Computed values

Ca3Cu2O4Br2 (space group I4/mmm), neutral Ca interstitial, 33-atom cell by r²SCAN+D3(BJ) -> electronic DOS in a window of about ±0.4 eV centered on the Fermi energy 0.118 states/eV per atom
trigonal RaS3Sr2 (space group P-3m1, trigonal) by r²SCAN+SOC -> calculated E_gap 2.7 eV
orthorhombic Co2Ir2NbTi (space group Amm2, orthorhombic) by SevenNet-0 (machine-learned potential) -> alloy formation enthalpy from the P63/mmc parent compounds NbIrCo and TiIrCo -1.372 meV/atom
tetragonal H4PdRb2 (space group I4/mmm, tetragonal) by HSE06 hybrid DFT -> lattice constant a 6.144 Å, cell length c 8.060 Å, mass density 3.071 g/cc, mean nearest-neighbour distance 2.037 Å, shortest interatomic contact 1.648 Å
CsCaInBr6 (space group P312), (11-20) surface, 14.4 Å film by r2SCAN meta-GGA -> specific surface energy 0.2 J/m^2
tetragonal Ir2TaTi (space group P4/mmm, tetragonal), (110) facet, 6.1 Å thin film by HISS (remark: doubtful: it includes the strain energy of another functional's geometry) -> specific surface energy 3.2 J/m^2
hexagonal FrO2Y (space group P6_3/mmc, hexagonal), (11-20) facet, 5.3 Å thin film by HISS -> electron affinity 1.0 eV
monoclinic AuNSr6 (space group C2/m, monoclinic), neutral Sr vacancy (V(Sr)) (9-fold site), calculated in a cell of 32 atoms by r2SCAN meta-GGA -> electronic DOS in a window of about ±0.4 eV centered on the Fermi energy 0.737 states/eV per atom